Hg4ZnTe5 (R3m); DFT (LDA) (remark: doubtful: it includes the strain energy of another functional's geometry); formation energy: -0.2 eV/atom
BiAlS3 (P3m1), two-dimensional crystal, N = 2 layers; DFT (LDA) (remark: doubtful); electron affinity: 3.8 eV
GeScBiTe4 (I-4m2); DFT-PBEsol (remark: doubtful: the cell and its end members may not have kept one structure); energy of mixing from GeSc2Te4 and GeBi2Te4 in the I-4m2 structure: 24.46 meV/atom
Sb2Te3 (antimony tritelluride), bismuth-for-tellurium substitution (3-fold site) in a sheet, site fraction 1/21; PBE+D3; theoretical widest gap near the Fermi level: 0.611 eV; theoretical gap between filled and empty levels: 0.000 eV
Sr3Ca5 (I4/mmm); DFT (LDA); volume: 41 Å³/atom
SnSiO4 (Cmmm), (010) slab, film thickness 12.9 Å; DFT-PBEsol; ionization energy: 7.3 eV
HfSnS2Se2 (Pm), sheet, 1 layer; DFT (LDA) (remark: doubtful: it includes the strain energy of another functional's geometry); formation energy: -0.9 eV/atom
GaAlAsP (P3m1); r²SCAN+D3(BJ); volume: 21 Å³/atom
Ga2Al2N3P (P3m1), silicon-for-phosphorus substitution, site fraction 1/4; DFT (LDA) (remark: doubtful: it includes the strain energy of another functional's geometry); substitution energy: 1.5 eV
CdZnSe2 (P3m1), neutral selenium vacancy (next to 4 Cd), 32-atom simulation cell; DFT-PBEsol; mean outward shift of the defect site's first shell of neighbours: -0.334 Å; largest shift of a host atom: 0.732 Å
ZnSiN2 (P3m1); PET-MAD-S 1.6 (machine-learned potential); volume: 10 Å³/atom
ScZr (P3m1), tungsten-for-scandium substitution (site 2 of 5), doped with 20% tungsten; DFT (LDA); density of states within about 0.4 eV of the Fermi level: 1.391 states/eV per atom
ZrNbO4 (P-4m2), neutral zirconium vacancy, 24-atom simulation cell; DFT-PBE; mean outward shift of the defect site's first shell of neighbours: 0.337 Å; largest shift of a host atom: 0.351 Å
Co2NiSi6 (I4/mmm), (100) slab, film thickness 7.6 Å; DFT (LDA) (remark: doubtful: it includes the strain energy of another functional's geometry); surface energy: 2.0 J/m2
TiSn3S4Se4 (Cm), F substituting for S (site 2 of 3), 1 in 8; PET-MAD-S 1.6 (machine-learned potential); substitution energy: -2.8 eV
Sb2Se2Te (R-3m), silicon-for-antimony substitution, site fraction 1/14; PBE+D3(BJ); net spin moment of the cell: 0.908 μB; largest spin moment on one atom: 0.106 μB